Simulation summary

DFT (PBE) run on Ag9In2Sn (space group P2/m), Mg substituting for Ag (site 4 of 4), 1 in 18 (remark: doubtful: it includes the strain energy of another functional's geometry) finished: substitution energy = -0.5 eV
BLYP run on AgCu3As4S4 (space group Pm), neutral As vacancy (site 2 of 4), 24-atom cell finished: density of states within about 0.4 eV of the Fermi level = 0.224 states/eV per atom
DFT (r2SCAN) run on (010)-oriented monoclinic Ge2Sb2Te5 surface (space group #8), slab thickness = 12.0 Å finished: ionization potential = 4.6 eV
DFT (PBE) run on (11-20)-oriented WC-type MoN surface, slab thickness = 8.6 Å (remark: doubtful) finished: density of states at the Fermi level = 0.600 states/eV per atom